Calculated properties

crystal; symmetry; case; theory; result
trigonal Zr₃VIn₂C₂; P3m1, no. 156; B on the C site (next to 3 V and 3 Zr), 1 out of 8; DFT-r2SCAN; "unit cell dimension a 3.301 Å; lattice parameter c 14.64 Å; average nearest-neighbor distance at the 6-coordinate dopant site 2.270 Å; ΔV/V (per-atom volumes) 0.876 %"
monoclinic MgCd₂Zn₃Se₆; Cm, no. 8; -; DFT-r2SCAN; "unit cell dimension a 15.44 Å; lattice parameter b 4.130 Å; lattice parameter c 9.859 Å; β (conventional cell) 105.4 °"
monoclinic Ba₂Hf₃O₈; C2/m, no. 12; -; DFT-HSE06; "unit cell dimension a 12.53 Å; lattice parameter b 6.534 Å; lattice parameter c 5.495 Å"
monoclinic Ag₂ZnSiS₄; Pc, no. 7; O on the S site (site 2 of 4), 1 out of 16; DFT-HSE06; "unit cell dimension a 6.360 Å; lattice parameter b 6.538 Å; lattice parameter c 10.12 Å; average nearest-neighbor distance at the 4-coordinate dopant site 2.322 Å; ΔV/V (per-atom volumes) -1.318 %"
cubic CaMgAg₄; F-43m, no. 216; Au on the Mg site, 1 out of 4; DFT-r2SCAN; "unit cell dimension a 7.876 Å; average nearest-neighbor distance at the 16-coordinate dopant site 3.291 Å; ΔV/V (per-atom volumes) -0.858 %"
monoclinic Sc₆BiSe₃; P2₁/m, no. 11; -; DFT-PBEsol; "unit cell dimension a 11.10 Å; lattice parameter b 3.844 Å; lattice parameter c 11.39 Å; ρ_calc 5.434 g/cm3; average distance from each atom to its closest neighbor 2.658 Å; β (conventional cell) 115.9 °"
W2S3Se; R3m; -; r2SCAN+D3(BJ); "unit cell dimension a 3.202 Å; lattice parameter c 37.67 Å; ρ_calc 8.084 g/cm3; average distance from each atom to its closest neighbor 2.427 Å; average distance d_avg from Se to the 3 nearest atoms 2.519 Å"
cubic TaRu₃B; Pm-3m, no. 221; -; DFT-r2SCAN; unit cell dimension a 4.042 Å